Simulation summary

Crystal & Symmetry & System & Theory & Remark & Result & observed \\
\hline
Ni7Pd & Fm-3m & - & PBEsol & - & net moment 0.60 μB per atom & - \\
Si2GeSn & P-4m2 & +1.2% biaxial strain in the (001) plane & PBE & - & lowest optical phonon at the zone centre (negative if imaginary) 81.62 cm⁻¹ & - \\
AgLiSb2F12 & R-3m & 2.5 GPa & PBE & - & computed smallest direct gap 1.469 eV & - \\
Ag2MnV3O10 & Pm & - & PBE+U & - & largest spin moment on one atom 3.750 μB & - \\
KAgVF6 & F-43m & on the lattice of KNaVF6 & PBE & - & net moment 0.11 μB per atom & - \\
ScAg4 & I4/m & 8 GPa & PBEsol & - & lattice constant a 6.391 Å; lattice constant c 3.957 Å; density 9.790 g/cm³; mean distance to the nearest neighbour 2.825 Å; shortest distance from Sc to its first shell of neighbours 2.831 Å; longest distance from Sc to its first shell of neighbours 2.858 Å & ScAg4 (MoNi4 type (D1a), I4/m) at ambient pressure: a = 6.574, c = 4.069 Å (powder) \\
ZrMoSe4 & - & 2D sheet, ε_yy = +2%, other strain components zero, y in-plane and ⊥ shortest lattice vector & PBE & - & density of states within about 0.2 eV of the Fermi level 0.534 states/eV per atom & - \\
elemental mercury & C2/m & - & r2SCAN & doubtful: it includes the strain energy of another functional's geometry & energy relative to the P6/mmm structure 5.69 meV/atom & - \\
W5MoN6 & P-6m2 & - & PET-OMat-S (machine-learned potential) & - & bulk modulus 361 GPa & - \\
Ta2S5 & C2/m & 0.5 GPa & PBEsol & - & volume 24.7 Å³ per atom & - \\
B20 CoSi & P213 & - & PBE & - & volume 10.9 Å³ per atom & - \\
carborundum & P-6m2 & - & r2SCAN & - & elastic constant C33 550.0 GPa; elastic constant C44 116.8 GPa; Poisson's ratio (Hill average) 0.170; longitudinal speed of sound in a polycrystal 11.95 km/s; transverse speed of sound in a polycrystal 7.541 km/s; elastic Debye temperature 1113 K & SiC (3C, F-43m): Debye temperature 1200 K (quoted as acoustic-phonon Debye temperature, approximate); SiC (phase not stated): Poisson's ratio 0.19 (bulk value), longitudinal speed of sound 13.06 km/s, transverse speed of sound 7.52 km/s (ceramic, 293 K, sintered) \\